First-principles data

crystal, symmetry, theory, colour CIELAB (L*), colour CIELAB (a*), colour CIELAB (b*), colour CIELAB (C*)
BaRhP, "P213, No. 198", r2SCAN meta-GGA, 75, 0.00, 2, 2
La4RuIn12, Im-3m, r2SCAN meta-GGA, 82, 0.00, 0.00, 1
PdTe4, "Pmna, No. 53", r2SCAN+rVV10, 83, 2, -1, 2
SrLaMgZn, "F-43m, No. 216", r2SCAN meta-GGA, 86, -11, 16, 19
AgIn6Sn2, C2/m, r2SCAN meta-GGA, 93, 0.00, 0.00, 0.00
NaAg2, Fd-3m, r2SCAN meta-GGA, 92, -2, 5, 6
SrAuO2, "Pmma, No. 51", r2SCAN meta-GGA, 69, 1, 6, 6
Sr3In8Sn3, "Immm, No. 71", r2SCAN meta-GGA, 85, -1, -2, 2